According to DFT-r2SCAN, LiAs (P2$_1$/c) has a net magnetization of 0.00 μB per atom.

When CsN3O4 (phase not stated) is measured, the density is 3.05 g/cm³. At the DFT-r2SCAN level, CsN$_3$O$_4$ (Pca2$_1$) shows a crystallographic density D$_x$ of 3.02 g cm⁻³, a formation energy ΔE$_{cp}$ relative to the most competing phases of 248 meV/atom and a crystal binding energy relative to isolated atoms of 3.76 eV per atom.

At the a hydrogen-like model (on r²SCAN's band mass) level, As in an interstitial position (As$_\text{i}$) in rocksalt CdO (remark: a hydrogen-like estimate) shows a distance of the deepest charge transition level from the closer band edge of 0.17 eV.

According to DFT-r2SCAN, 2H-barium nickelate (P6_3/mmc, No. 194) has a ΔH$_f$ of -1.96 eV per atom.

At the DFT-r2SCAN level, the (10$\bar{2}$) HfGe$_{11}$N$_{16}$ surface (Pm) (remark: may be polar) shows a surface formation energy of 1.58 J m⁻².

According to r²SCAN+rVV10, TaSr$_2$KO$_5$ (Immm) has a net magnetization of 0.00 μB per atom.

According to DFT-r2SCAN, the (010) Ni$_3$Sc$_2$Ge$_5$ surface (Cmc2$_1$) (NSP calculation) has a work function Φ of 4.29 eV.

At the DFT-r2SCAN level, the (061) InNi$_2$Tm$_2$ surface (Cmmm) (NSP calculation) shows a work function Φ of 3.57 eV.

At the DFT-r2SCAN level, the (001) AlMn$_3$ surface (I4/mmm) shows a r2SCAN energy change on adsorption of N$_2$ without dissociation of -1.54 eV.

According to r²SCAN+rVV10, Sn$_{16}$Cd$_{15}$FeAs$_{24}$P$_8$ (P1) has a largest local moment of 3.16 μ_B, a μ_0M_s of 0.00 T and an E(lowest non-FM order) − E(FM) of -4 meV per magnetic atom.

According to DFT-HSE06, orthoferrite FeTmO$_3$ (remark: 4f levels left out) has a calculated E$_g$^dir of 3.67 eV.

According to derived from HSE06, and from the study of self-trapping (r²SCAN, with the carrier's self-interaction removed), LiMoO$_6$As (Pna2$_1$) has a calculated band gap minus the self-trapped hole level depth of 2.04 eV.

At the r²SCAN+rVV10 level, SnIn$_2$ZnSr (I4mm) shows a crystallographic density D$_x$ of 6.38 g cm⁻³, a formation energy ΔE$_{cp}$ relative to the most competing phases of 7 meV/atom, a crystal binding energy relative to isolated atoms of 2.89 eV per atom and an electronic DOS g(E$_F$) of 0.21 per eV per atom.

At the r²SCANh level, Nb$_8$TiY$_7$O$_{32}$ (C2) (remark: the magnetic order is undecided) shows a net magnetization of 0.02 μB per atom.

At the DFT-HSE06 level, Zn2P2Se6 (C2/m) shows a calculated E$_g$^dir of 2.55 eV.

According to DFT-r2SCAN, AgCuCdSiTe4 (I-4) has a rigidity modulus of 19 GPa and a Young's modulus of 50 GPa.

According to DFT-r2SCAN, V$_7$HfSr$_{32}$N$_{32}$ (P1) (remark: the magnetic order is undecided) has a largest local moment of 0.03 μ_B and a μ_0M_s of 0.01 T.

At the r²SCANh level, LaLu7Ta8O32 (C2) shows a net magnetization of 0.00 μB per atom.

At the the study of a defect (r²SCAN, against HSE06's band edges) level, a Ga-on-P substitution (Ga$_\text{P}$) in Sn$_2$Be$_2$AsP$_3$ (C2) shows a ΔH$_f$ of the defect at E$_F$ = E$_{VBM}$ + E$_g$/2 in its most favorable growth limit of 2.23 eV and an E$_{form}$ (lowest-energy defect site, midgap E$_F$, growth conditions favouring the defect) of 2.21 eV.

At the r²SCAN with independent particles and HSE06's gap level, ZrRb$_4$Te$_4$ (P4$_2$/nmc) (gap: HSE06, wavelength: 589, thickness: 500) shows a spread in the absorption edge across light polarizations of 0.04 eV, an absorption coefficient at 589 nm of 0.00 per μm, a photovoltaic efficiency limit for an absorber thickness of 500 nm of 3.1 %, a high-frequency dielectric constant ε$_∞$ in the independent-particle approximation of 4.34 and an Abbe no. of 6.8.

According to r²SCAN+rVV10, SnIn$_2$S (I$\bar{4}$2d) has a net magnetization of 0.00 μB per atom.

According to DFT-r2SCAN, the (101) surface of Pd5Te7 (C2/m) has a surface formation energy of 0.28 J m⁻².

According to DFT-r2SCAN, ZrGdSb (I4/mmm) has a ΔH$_f$ of -0.93 eV per atom.

At the r²SCAN+rVV10 level, the (310) surface of Nb3Rh (Pm-3n) shows a surface formation energy of 3.01 J m⁻².

According to DFT-r2SCAN, a single strontium impurity atom in Zr$_2$MgN (R$\bar{3}$m) has a strontium heat of solution of 1.58 eV, a strontium solution energy E$_{sol}$ at saturation of 2.08 eV and a Sr impurity relaxation volume Ω$_{rel}$ of 9.4 Å^3.

At the DFT-PBEsol level, the (112) surface of LaPt2Al2 (P4/nmm) shows a surface formation energy of 1.29 J m⁻².

According to DFT-r2SCAN, RhOs$_3$ (P$\bar{6}$m2) has a bulk modulus B of 384 GPa.

According to DFT-r2SCAN, Sn$_3$K$_2$O$_7$ (Pnma) has a ΔH$_f$ of -1.89 eV per atom.

According to r²SCAN+rVV10, InAuSr (Pnma) has a ΔH$_f$ of -0.73 eV per atom.

At the r²SCAN+rVV10 level, the (10$\bar{1}$2) CaAs surface (P$\bar{6}$2m) shows a surface formation energy of 0.94 J m⁻².

According to DFT-HSE06, Bi$_2$Pb$_3$Te$_6$ (R$\bar{3}$m) has a calculated E$_g$^dir of 1.00 eV and a calculated E$_g$^SOC of 0.00 eV.

At the DFT-r2SCAN level, Zn$_2$Ge$_2$SbP$_3$ (C2) shows a bulk modulus B of 74 GPa.